First-principles data

1. LuScSi2O7 (C2): DFT (PBE) mean distance from the Sc site to its 6 nearest neighbours 2.142 Å
2. ScGa2AlO6 (Cm): DFT (PBEsol) mean distance from the Sc site to its 6 nearest neighbours 2.084 Å
3. Ga6ScYN8 (C2/m): r2SCAN meta-GGA mean distance from the Sc site to its 6 nearest neighbours 2.197 Å
4. Ge2Sc2Te5 (Cm): DFT (PBE) mean distance from the Sc site to its 6 nearest neighbours 2.959 Å